First-principles data

r2SCAN+rVV10 predicts that PHF2 (Cmc21) has a density of 2.02 g/cm³, an energy above competing phases of 219 meV/atom and a cohesive energy of 3.46 eV/atom.
DFT (r2SCAN) predicts that ilmenite-type NiMnO3 (R-3, rhombohedral) (start: r²SCAN) has a band gap of the r2SCAN run from which G0W0 starts of 1.73 eV.
DFT-HSE06 gives NaCaSbTe3 (Cm, monoclinic) a computed band gap of 1.4 eV.
DFT-PBE gives TbCuZn (Imm2, orthorhombic) a bulk modulus of 73 GPa.
DFT-PBE predicts that AuIrF7 (Imma, orthorhombic) has a formation energy of -1.3 eV per atom.
DFT-r2SCAN gives Mn3SiC (R-3m, rhombohedral) a formation energy of -0.1 eV per atom.
DFT-PBE gives SiNH (Pca2_1, orthorhombic) a density of 1.67 g/cm³, an energy above competing phases of 0 meV/atom and a cohesive energy of 4.65 eV/atom.
r2SCAN+rVV10 predicts that Ni2MnS3 (P-3m1, trigonal) has a magnetic moment of 0.0 μB per atom.
DFT-HSE06 gives KMgInSb2 (I-4m2, tetragonal) a computed band gap of 0.6 eV.
DFT-r2SCAN gives AlF3 (P4_132, cubic) a shear modulus of 59.5 GPa and a Young's modulus of 153 GPa.
DFT-PBE gives HfVCoAl (F-43m, cubic) a largest atomic moment of 2.18 μB, a magnetisation of 0.58 T and a lead of parallel spins over the best other order of 93 meV per magnetic atom.
DFT-PBE predicts that Li14In5 (R-3m, rhombohedral) has a density of 3.18 g/cm³, an energy above competing phases of 3 meV/atom, a cohesive energy of 2.05 eV/atom and a states at Fermi level of 0.41 per eV per atom.
r2SCAN+rVV10 gives CsYbI3 (Pnma) a density of 5.17 g/cm³, an energy above competing phases of 8 meV/atom and a cohesive energy of 3.25 eV/atom.
DFT-r2SCAN predicts that RbPd2Tl (R-3m) has a density of 7.12 g/cm³, a cohesive energy of 2.95 eV/atom and a states at Fermi level of 0.38 per eV per atom.
HSE06, on r2SCAN's cells predicts that Li3LaSb2 (P-3m1, trigonal) has a HSE06 gap's slope with pressure of -50.7 meV per GPa and a slope of the HSE06 band gap with the logarithm of the volume of 2.19 eV.
a study of an altermagnet's splitting in HSE06 (with r2SCAN's k-mesh correction) gives CaReO3 (Pnma, orthorhombic) a mean altermagnetic splitting in HSE06 of 0.019 eV.
DFT-r2SCAN predicts that Ba4Pd5Zn3 (Amm2) has a volume of 23 Å³ per atom.
r2SCAN+U predicts that LiMn2AsO6 (R3, rhombohedral) has a density of 5.08 g/cm³ and an energy above competing phases of 156 meV/atom.
r2SCAN+U gives Mn3Fe2CrO8 (R3m, rhombohedral) a density of 4.89 g/cm³ and an energy above competing phases of 146 meV/atom.
DFT-r2SCAN predicts that CoBeB (Fmmm, orthorhombic) has a magnetic moment of 0.0 μB per atom.
r2SCAN+rVV10 predicts that YCoTe (F-43m, cubic) has a shear modulus of 60 GPa and a Young's modulus of 153 GPa.
r2SCAN+rVV10 predicts that KSc2InSe4 (P2/m) has a formation energy of -1.6 eV per atom.
DFT-r2SCAN gives α-CsSb (P2_12_12_1, orthorhombic) a magnetic moment of 0.0 μB per atom.
r2SCAN+rVV10 predicts that Ti3As2Te2 (R-3m) has a density of 6.07 g/cm³, a cohesive energy of 4.64 eV/atom and a states at Fermi level of 0.527 per eV per atom.